DFT results

Ru (P63/mmc), Si-Si pair (Si on Ru's site), 96-site supercell; PBEsol on rescaled r2SCAN geometries (remark: the same calculation in r2SCAN missed its lab check on indium's pairs in Cu and Ag; the interaction reaches far, so further shells and periodic images may matter); E$_b$ of the most stable configuration found (E$_b$ > 0 for attraction): 0.088 eV
single Re atom on unsupported 1H-phase MoSe$_2$ monolayer with a pore left by removing one Mo and its full shell of six Se; rev-vdW-DF2 on r2SCAN+rVV10 geometries (remark: the same calculation in r2SCAN+rVV10 missed its lab check; includes a lasting relaxation of the sheet; the empty opening is metastable; a lower state that displaces an atom of the sheet isn't counted); binding energy at the most stable site, relative to the free atom (positive = bound): 7.81 eV; energy of the most strongly bound site measured from the adatom state on the pristine sheet: -6.41 eV
single Zn atom on freestanding 1H-phase MoTe$_2$ monolayer with two Te vacancies on opposite faces at nearest sites; r2SCAN+rVV10 (remark: this method missed its lab check; at its deepest site the atom has taken the place of one Mo, which it pushed off); binding energy at the most stable site, relative to the free atom (positive = bound): 1.11 eV; energy change on moving one Zn atom from the bulk to its most stable site: 0.58 eV; energy of the most strongly bound site measured from the adatom state on the pristine sheet: -0.90 eV
single Cd atom on unsupported 1H-phase WSe$_2$ monolayer with a pore left by removing one W and its full shell of six Se; rev-vdW-DF2 on r2SCAN+rVV10 geometries (remark: the same calculation in r2SCAN+rVV10 missed its lab check; the empty opening is metastable); binding energy at the most stable site, relative to the free atom (positive = bound): 3.08 eV; energy of the most strongly bound site measured from the adatom state on the pristine sheet: -2.92 eV
cubic Mo (Im-3m), B_i-C_i defect pair, pair at 1.64 Å in a cell of 108 lattice sites, bridged by 3 host atoms, 6 Mo in the first shell of B, 6 in that of C; PBEsol on rescaled r2SCAN geometries (remark: not checked against measurements; the interaction reaches far, so further shells and periodic images may matter); E$_b$ (positive if bound): 0.000 eV
one In atom on free-standing monolayer h-BN with a single B vacancy, at 6% biaxial tension; RPBE on r2SCAN+rVV10 geometries (remark: the same calculation in r2SCAN+rVV10 missed its lab check); binding energy at the most stable site, relative to the free atom (positive = bound): 5.84 eV; energy of the transition state for crossing the sheet, with the free atom as zero: -5.82 eV; energy of the most strongly bound site measured from the adatom state on the pristine sheet: -5.91 eV; transition-state energy for passing through the sheet, relative to an adatom on the pristine sheet: -5.89 eV
one Cs atom on free-standing pristine monolayer 1T-PtS2; HSE06+rVV10 on r2SCAN+rVV10 geometries (remark: the same calculation in r2SCAN+rVV10 missed its lab check); binding energy at the most stable site, relative to the free atom (positive = bound): 2.31 eV; energy of the transition state for crossing the sheet, with the free atom as zero: 6.11 eV
cubic Cu (Fm-3m), substitutional Zn-F pair (both on Cu sites), 108-site supercell, 3.94 Å apart on lattice sites 3.57 Å apart, no shared host neighbours; DFT-r2SCAN (remark: this method missed its lab check on indium's pairs in Cu and Ag); E$_b$ (positive if bound): 0.009 eV